DFT results

DFT (PBEsol) predicts that SrZn2GeSi [I4mm] has a volume of 19.1 Å³ per atom.